Calculated properties

Task: estimate the r2SCAN+rVV10 result for a Mo(Ge) center in cristobalite-like germanium diselenide (I-42d, tetragonal) (remark: this charge state isn't settled).
Answer: molybdenum Bader net charge at a total defect charge of 0 1.22 e and molybdenum Bader net charge at a total defect charge of -2 1.22 e

Task: estimate the r2SCAN+rVV10 result for Mo on Sn's site in α-SnO (P4/nmm).
Answer: molybdenum Bader net charge at a total defect charge of +1 1.63 e and molybdenum Bader net charge at a total defect charge of 0 1.33 e

Q: What does r2SCAN give for a Mo(i) center in diamond cubic silicon (Fd-3m, cubic) (remark: may be far off, from a poor partition)?
A: The molybdenum Bader net charge at a total defect charge of +1 is 0.24 e and the molybdenum Bader net charge at a total defect charge of 0 is 0.15 e.

Q: What does r2SCAN give for a Mo(Hf) center in hafnia (HfO2) (Pca21, orthorhombic)?
A: The molybdenum Bader net charge at a total defect charge of +2 is 2.87 e, the molybdenum Bader net charge at a total defect charge of +1 is 2.62 e, the molybdenum Bader net charge at a total defect charge of 0 is 2.32 e, the molybdenum Bader net charge at a total defect charge of -1 is 1.94 e, the molybdenum Bader net charge at a total defect charge of -2 is 1.56 e and the molybdenum Bader net charge at a total defect charge of -3 is 1.17 e.